Calculated properties

rev-vdW-DF2 predicts that an As atom occupying a Se lattice site (As_Se) (next to 3 Nb) in NbVSe2S2 [P3m1] (1 in 8) has an electronic density of states near the Fermi level (within about 0.4 eV) of 0.623 states/eV per atom, a spin polarisation in the vicinity of the Fermi level of 10.17 % and a largest local magnetic moment (spin contribution) of 0.718 μB.
DFT-PBEsol gives a Zr atom occupying a Ti lattice site (Zr_Ti) in γ-AlTi (12.5% Zr) an electronic density of states near the Fermi level (within about 0.4 eV) of 0.860 states/eV per atom.
DFT-PBEsol predicts that HfTiSi2 (hafnium titanium silicide) [P2_1/m] (under -0.8% of biaxial strain in the (001) plane (on the ordered crystal's own axes)) (remark: doubtful: the average over energy may be far from the value at the Fermi level itself, and can even change the other way) has an electronic density of states near the Fermi level (within about 0.4 eV) of 0.353 states/eV per atom.
rVV10 gives an Al atom occupying a Si lattice site (Al_Si) in MgSiTe3 [R3m] (1 in 7) an electronic density of states near the Fermi level (within about 0.4 eV) of 0.542 states/eV per atom.
DFT-PBEsol gives a Hf atom occupying a Ti lattice site (Hf_Ti) (site 2 of 2) in Ti2CoNiSi2 (titanium cobalt nickel silicide) [Pmn2_1] (25% Hf) an electronic density of states near the Fermi level (within about 0.4 eV) of 0.691 states/eV per atom.
SCAN gives Ta2S5 (tantalum sulfide) [C2/m] an electronic density of states near the Fermi level (within about 0.4 eV) of 0.187 states/eV per atom.
DFT-r2SCAN gives a neutral vacancy on the Si sublattice (V_Si) in TiSi (titanium silicide) [Cmmm] (32-atom cell) an electronic density of states near the Fermi level (within about 0.4 eV) of 0.621 states/eV per atom.
DFT-PBE gives Ni [Fm-3m] (remark: doubtful: the average over energy may be far from the value at the Fermi level itself, and can even change the other way) an electronic density of states near the Fermi level (within about 0.4 eV) of 1.549 states/eV per atom.
DFT (LDA) predicts that a neutral vacancy on the La sublattice (V_La) in rock salt LaSe [Fm-3m] (32-atom cell) has an electronic density of states near the Fermi level (within about 0.4 eV) of 0.528 states/eV per atom.
WC predicts that a nanosheet of Nb2SSe3 (remark: doubtful) has an electronic density of states near the Fermi level (within about 0.4 eV) of 0.670 states/eV per atom.
DFT-PBEsol predicts that intermetallic TcNi3 [Pm-3m] has an electronic density of states near the Fermi level (within about 0.4 eV) of 1.585 states/eV per atom, a spin polarisation in the vicinity of the Fermi level of 1.78 %, an arithmetic mean of the Voigt and Reuss shear moduli of 89.98 GPa, a Hill-averaged Young's modulus of 239.6 GPa, a highest zone-center phonon frequency of the computed cell of 257.3 cm-1 and a largest local magnetic moment (spin contribution) of 0.716 μB.
DFT-r2SCAN predicts that Ti3CN2 [Immm] has an electronic density of states near the Fermi level (within about 0.4 eV) of 0.325 states/eV per atom.
DFT-r2SCAN gives intermetallic Ru2Al3 [I4/mmm] an electronic density of states near the Fermi level (within about 0.4 eV) of 0.278 states/eV per atom.
DFT-PBE gives Hf4AlN3 (hafnium aluminum nitride) [P6_3/mmc] an electronic density of states near the Fermi level (within about 0.4 eV) of 0.234 states/eV per atom.
DFT-PBEsol gives InAuSb2 (indium gold antimonide) [P3m1] an electronic density of states near the Fermi level (within about 0.4 eV) of 0.543 states/eV per atom.
TPSS predicts that intermetallic ZrW6 [Fmmm] has an electronic density of states near the Fermi level (within about 0.4 eV) of 0.564 states/eV per atom.